Simulation summary

## NbW2ReS8 [Pmm2], -0.8% uniaxial strain along [001]
rev-vdW-DF2 results
mean electron mass: 0.66 electron masses

## Ni4Ag3In3 [P2/m]
DFT (PBE) results
lattice constant a: 5.304 Å
lattice constant b: 4.397 Å
lattice constant c: 7.440 Å
density: 8.640 g/cm³
mean distance to the nearest neighbour: 2.608 Å
β of the conventional cell: 90.22 °

## AlVO4 [P-421m], at 12 GPa
PW91 results
theoretical smallest direct gap: 1.057 eV

## Mg6CuSn [Amm2], +1% biaxial strain in the (001) plane
DFT (PBE) results
lattice constant a: 5.011 Å
lattice constant b: 6.236 Å
lattice constant c: 11.01 Å
density: 3.168 g/cm³
mean distance to the nearest neighbour: 2.943 Å
shortest distance from Cu to its first shell of neighbours: 2.794 Å

## HgSO4 [Pmn21]
r2SCAN meta-GGA results
energy of formation: -1.14 eV per atom
measured: formation enthalpy -1.2164 eV/atom (298 K)

## NaYMn2O6 [P-6m2]
SevenNet-l3i5 (machine-learned potential) results
remark: without LO-TO splitting
top optical phonon: 686 cm⁻¹

## TaWCrC [P-3m1], -1.2% uniaxial strain along [0001]
optB88-vdW results
density of states within about 0.2 eV of the Fermi level: 0.816 states/eV per atom
energy relative to the unstrained cell: 2.106 meV/atom
uniaxial stress, positive in tension: -4.096 GPa

## Bi2Sb [C2/m], -1% uniaxial strain along [001]
rev-vdW-DF2 results
theoretical band gap: 0.00 eV

## Ta2Nb3N5 [C2/m], at 4 GPa
optB88-vdW results
density of states within about 0.2 eV of the Fermi level: 0.360 states/eV per atom

## CdPb3O4, 2D sheet
HSE06@PBE results
remark: doubtful
electron affinity: 2.40 eV

## InGaSSe, 2D sheet
PBE+D3(BJ) results
theoretical band gap: 1.30 eV

## SnC [P63mc]
RPBE results
volume: 17.1 Å³ per atom